Crystal & Symmetry & System & Functional & Remark & Result \\
\hline
(0001)-oriented β-Si₃N₄ with surface concentrations of 6.0 × 10¹⁴ NH₂/cm² and 6.0 × 10¹⁴ NH/cm² & - & N atom (in C4H15HfN4; bonded to H, N and Hf; accepting an H bond from N) of the adsorbed product of the step N-Hf(NMe2)3* + N2H4 → N-Hf(NMe2)2(NHNH2)* + HNMe2 (earlier: Hf(NMe2)4 binds at N-H and loses NMe2 as HNMe2), coverage 0.67 per nm² & r²SCAN ΔSCF on r²SCAN+rVV10 geometries & its lab check passed, but had no case like this; the product may have lower forms & N 1s core-electron binding energy (CEBE) from the adsorbate-free substrate's vacuum level on a scale anchored to one measured line 402.01 eV; N 1s BE shift from the substrate signal 1.59 eV; N 1s initial-state shift vs. the substrate line 1.01 eV; final-state term of ΔEB(N 1s) relative to the substrate peak 0.58 eV \\
amorphous phase of In-Ga-Zn-O with 4:1:1 cation stoichiometry & - & In atom (neighbours O at 2.11, 2.13, 2.15, 2.22 and 2.27 Å; H at 1.82 Å; nearest metal Zn at 3.17 Å; 1.82 Å from the defect) at interstitial H (charge -1; as H on metal; nearest metals In at 1.8 Å, In at 2.1 Å, Zn at 2.2 Å, Zn at 2.8 Å and Ga at 3.0 Å) & r²SCAN ΔSCF & not checked against measurements; a learned potential made the glass; the structure isn't a minimum in HSE06; usually not the lowest form at this charge; without the cell's charged background, about 0.2 eV higher per unit of positive charge & In 3d core-level binding energy shift relative to the In average in the defect-free film -0.42 eV \\
ZrO₂ in the antipolar Pbca phase with Al substituting on 6.25% of cation sites and O-site vacancies on 1.56% (compensating) plus 3.12% (uncompensated) of O sites & - & stress-free, one quasi-random Zr30Al2O61 cell & GGA-PBEsol & not checked against measurements & energy referenced to the polar Pca21 structure 16.5 meV per formula unit \\
pristine CoSi₂(111) terminated by a complete Si–Co–Si triple layer & - & C atom (bonded to 2 H, N and C; one of 2 alike) of intact adsorbed SiH3(NEt2), coverage 0.91 per nm² & r²SCAN ΔSCF on r²SCAN+rVV10 geometries & its lab check passed, but had no case like this; at best metastable, as a reacted form is lower & C 1s binding energy (referenced to the Fermi level, calibrated to one measured line) 285.66 eV \\
cubic ZrN (zirconium mononitride) & Fm3̄m, No. 225 & Sn substituting for N, rich limits set by the pure elements or spontaneous vacancies, ignoring other compounds & RPBE on r²SCAN geometries & not checked against measurements & solution energy of Sn under Zr-rich conditions, relative to bulk Sn 6.64 eV; solution energy of Sn under N-rich conditions, relative to bulk Sn 8.61 eV \\
reaction Al(N(CH3)2)2I* → Al(N(CH3)2)I* + N(CH3)2* on Al-terminated θ-CuAl2(001) & - & - & harmonic transition-state theory on r²SCAN+rVV10//rev-vdW-DF2 & the same calculation in rev-vdW-DF2 missed its lab check on barriers & log10 k_fwd (s⁻¹) at 200 °C 1.6; log10 k_fwd (s⁻¹) at 300 °C 3.8; log10 k_fwd (s⁻¹) at 400 °C 5.2; log10(k_rev/s⁻¹) at 300 °C, per site at unit coverages 4.0; log10 γ at 300 °C, γ = reaction probability per gas-surface collision 0.0 \\
non-crystalline InGaZnO₄ formed by cooling at 3 kelvin per picosecond & - & O atom (neighbours Zn at 1.91 Å (which has 4 O), Ga at 1.92 Å (5 O), In at 2.13 Å (6 O)), defect-free, quenched sample 2, 1 eV broadening, energy scale calibrated to ZnO's measured peak & r²SCAN with half a core hole & such values missed their lab check; a learned potential made the glass & oxygen K-edge XAS onset (0.25 Mb cross-section threshold) 531.96 eV; spectral centroid Ec of the oxygen K-edge absorption in the range 528 to 548 eV 538.63 eV; energy of the 1st of 3 peaks in the oxygen K-edge X-ray absorption spectrum 534.2 eV; absorption peak position E_peak at the O K edge (peak 2 of 3) 537.2 eV; O K-edge XANES peak position (peak 3 of 3) 540.6 eV \\
a C dangling bond (backed by three Si) near the interface of Al2O3 on 4H-SiC(0001) & - & 0.9 Å into the 4H-SiC from interface 2, the C face, (000-1), of 4H-SiC against Al2O3, total charge 0, reaction: C• + H2 → C-H + H & r²SCAN+rVV10 & one path at one site in one model; the released atom ends up bonded, not free; the start is hardly a minimum; the products have a lower arrangement; the same calculation in HSE06 missed its lab check & reaction energy, ΔE -0.27 eV \\
orthorhombic La₃Pd₅Si & Imma, No. 74 & r2SCAN structure, axes a < c < b & LAK & - & Sharvin conductance per unit area through the (111) plane 0.239 ×10¹⁵ S/m² \\
Si₄O₅N₂ with an amorphous structure & - & one He atom, at one cell's bottleneck, in a ring of 7 Si, 3 N and 4 O atoms, centred 2.21 Å from the nearest atom of the undisturbed glass, closest contact He to O 2.33 Å, at the transition state & r²SCAN+rVV10 & a learned potential made the glass & harmonic vibrational frequency of the guest's highest mode with the glass atoms frozen 460 1/cm; 2nd highest harmonic vibrational wavenumber of the guest in the rigid glass 220 1/cm \\
H-covered Si(110) & - & reaction H* + H* → H2(g) (recombinative desorption) at two bonded surface atoms (Si-H and Ge-H), 1.25 nm² cell & r²SCAN+rVV10 & this method missed its lab check on barriers; a higher saddle may lie on the way; other bonds change too; the surface rearranged as it relaxed & energy barrier 2.43 eV; Eb,rev referenced to the adsorbed products 0.63 eV \\
vacancy-compensated In-doped Pca2₁ HfO₂, In on 12.5% of cation sites and vacancies on 3.12% of O sites & - & stress-free, one quasi-random Hf28In4O62 cell, single domain, axis 1 the long one and 3 along the polarization as counted from fluorite & GGA-PBEsol & not checked against measurements & C44 77 GPa; C55 71 GPa; C66 105 GPa \\